{"compound": "Mn3P", "space_group": "Cmcm", "method": "HSE", "remark": "not the ground state; doubtful: it includes the strain energy of another functional's geometry", "formation energy from the elements [eV/atom]": 0.06}
{"compound": "CuTa2O6", "space_group": "P-1", "system": "(100) surface, 3.6 Å film", "method": "LDA+U", "remark": "not the ground state", "net spin moment [Bohr magnetons per atom]": 0.11}
{"compound": "Fr2Sb2As", "space_group": "Fmmm", "method": "HSE", "volume per atom [Å³/atom]": 49.6}
{"compound": "NbFe8Al3", "space_group": "P3m1", "system": "neutral Al vacancy (next to 3 Al, 12 Fe and 1 Nb), 36-atom cell, from the pure elements", "method": "SevenNet-l3i5 (machine-learned potential)", "energy of formation [eV]": 2.82}
{"compound": "Cu8SnGe", "space_group": "P422", "method": "HSE", "remark": "doubtful: the cell and its end members may not have kept one structure", "E_mix (ref. Cu4Ge and Cu4Sn, both P4/nbm) [meV per atom]": 17.34}
{"compound": "Fe8Sn", "space_group": "I4/mmm", "method": "r²SCAN", "remark": "doubtful: it relaxed to a cell whose proportions differ from the given one's by over 8%", "formation energy from the elements [eV/atom]": 0.12}
{"compound": "Ge5Si4C", "space_group": "R3m", "system": "(11-20)-oriented surface, 5.7 Å thin film", "method": "HISS", "density of states within about 0.2 eV of the Fermi energy [states/eV per atom]": 0.182}
{"compound": "pyrite-type lithium superoxide", "system": "(001)-oriented surface, 7.2 Å thin film", "method": "r²SCAN", "remark": "doubtful", "min. internuclear distance [Å]": 1.318}
{"compound": "Hf4Ru5Zn", "space_group": "P4/mmm", "system": "neutral Ru-site vacancy (VRu) (14-fold site), cell size N_atoms = 40", "method": "r²SCAN", "density of states within about 0.4 eV of the Fermi energy [states/eV per atom]": 0.425}
{"compound": "MoW4Al", "space_group": "C2/m", "method": "SevenNet-0 (machine-learned potential)", "modulus of rigidity (Hill average) [GPa]": 33.64, "Young's modulus E in the Hill approximation [GPa]": 96.97, "maximum zone-centre phonon frequency ω_max of the modelled cell [cm⁻¹]": 299.3, "E_mix (ref. Mo5Al and W5Al, both C2/m) [meV per atom]": -10.15, "Hill-averaged Poisson ratio": 0.441, "speed of sound (longitudinal, polycrystalline) [km/s]": 4.635}
{"compound": "Ag4SnBi", "space_group": "F-43m", "system": "Sb-on-Bi substitution (SbBi), 1/4 substitution", "method": "r²SCAN+SOC", "remark": "doubtful: it includes the strain energy of another functional's geometry", "substitution energy E_sub [eV]": 0.10}
{"compound": "CuAsF5", "space_group": "C2/c", "method": "HSE06+D3", "remark": "not the ground state", "largest single-site spin moment (m_max) [Bohr magnetons]": 0.836}
{"compound": "InCr3VTe8", "space_group": "R3m", "system": "neutral Te vacancy (next to 3 Cr and 1 In), 26-atom cell, from the pure elements", "method": "vdW-DF2", "remark": "doubtful: it includes the strain energy of another functional's geometry", "energy of formation [eV]": 0.52}
{"compound": "Sn5SSe4", "space_group": "C2/m", "system": "(100)-oriented surface, 12.1 Å thin film", "method": "r²SCAN", "mean NN distance [Å]": 2.734, "z_max − z_min of the slab's atomic positions [Å]": 11.82, "min. internuclear distance [Å]": 2.624}
{"compound": "Cs2MnBr6", "system": "thin (111)-oriented layer, roughly 12 angstroms thick, using the ordered phase's crystallographic axes, outermost cesium atoms replaced by rubidium", "method": "r²SCAN", "E_vac − E_VBM [eV]": 6.39}
{"compound": "VZrCN", "space_group": "R-3m", "method": "GGA-PBEsol", "volume per atom [Å³/atom]": 10.4}
{"compound": "CuInSn", "space_group": "F-43m", "system": "Ga substituting for In, 25% Ga", "method": "r²SCAN", "remark": "doubtful", "density of states within about 0.4 eV of the Fermi energy [states/eV per atom]": 0.323}
{"compound": "MoAlCu4", "space_group": "C2", "method": "GGA-PBEsol", "net spin moment [Bohr magnetons per atom]": 0.04}
{"compound": "MgCdHg2Te4", "space_group": "P-42m", "system": "Al substituting for Cd, 1 in 4", "method": "PET-OMat-S (machine-learned potential)", "substitution energy E_sub [eV]": 0.09}
{"compound": "Mn2FeRuNi2Ga2", "space_group": "P-4m2", "method": "SevenNet-0 (machine-learned potential)", "E_mix (ref. MnRuNiGa and MnFeNiGa, both F-43m) [meV per atom]": 4.498}
{"compound": "MgAg2GeO4", "space_group": "I-4", "system": "(100)-oriented surface, 5.0 Å thin film", "method": "HSE12s", "computed energy gap [eV]": 2.79}
{"compound": "Hf5MnRh4", "space_group": "P4/mmm", "system": "(110)-oriented surface, 9.0 Å thin film", "method": "r²SCAN+rVV10", "remark": "doubtful: it includes the strain energy of another functional's geometry", "surface energy γ [J m⁻²]": 1.93}
{"compound": "CrGe2F6", "space_group": "P-1", "system": "neutral Cr-site vacancy (VCr), pure-element reservoirs, 36-atom supercell", "method": "BEEF-vdW", "remark": "doubtful: it includes the strain energy of another functional's geometry", "energy of formation [eV]": 0.10}
{"compound": "Ca2IrAgC", "space_group": "P4/mmm", "system": "neutral C-site vacancy (VC), cell size N_atoms = 30", "method": "r²SCAN", "average outward breathing displacement of the defect's nearest neighbours [Å]": -0.058, "maximum change in position of a host atom [Å]": 0.095}
{"compound": "Ge2Si", "space_group": "C222_1", "system": "neutral Ge self-interstitial (Ge(i)), Ge-rich case, periodic cell with 24 atoms", "method": "PET-MAD-S 1.6 (machine-learned potential)", "energy of formation [eV]": 2.02}
{"compound": "Ba3NiO4", "space_group": "R-3c", "method": "PBEsol+DMFT", "maximum long-time d-shell magnetic moment in the paramagnetic phase [Bohr magnetons]": 1.882, "largest instantaneous d-shell magnetic moment [Bohr magnetons]": 1.927}
{"compound": "Cu3Ru3NbIr", "space_group": "P3m1", "method": "OFR2", "remark": "doubtful: it includes the strain energy of another functional's geometry", "E_mix (ref. Cu3Ru3Ir2 and Cu3Ru3Nb2, both P-3m1) [meV per atom]": 18.06}
{"compound": "Sc4IrPt2Zn", "space_group": "R-3m", "system": "Zr-on-Sc substitution (ZrSc) (8-fold site), 1/16 substitution", "method": "MACE-MPA-0 (machine-learned potential)", "substitution energy E_sub [eV]": 0.55}
{"compound": "IrNi5", "space_group": "C2/m", "system": "(100)-oriented surface, 15.0 Å thin film", "method": "r²SCAN", "remark": "doubtful", "surface energy γ [J m⁻²]": 2.30}
{"compound": "stibnite antimony trisulfide", "system": "vanadium-on-Sb substitution (3-fold site), 12.5% V doping", "method": "r²SCAN+rVV10", "cell parameter a [Å]": 11.79, "unit cell dimension b [Å]": 3.793, "cell parameter along the c axis [Å]": 10.75, "⟨d_NN⟩ (dopant site, 3-fold coordination) [Å]": 2.446, "relative change in volume per atom [%]": -2.637}
{"compound": "Ti2GaN", "space_group": "R3m", "method": "GGA-PBEsol", "remark": "without LO-TO splitting", "maximum zone-center phonon frequency (no LO-TO splitting) [cm⁻¹]": 617}
{"compound": "Cu7Zn", "space_group": "Fm-3m", "system": "neutral interstitial C (C(i)), Cu-rich case, periodic cell with 32 atoms", "method": "HSE", "remark": "doubtful: it includes the strain energy of another functional's geometry", "energy of formation [eV]": 3.26}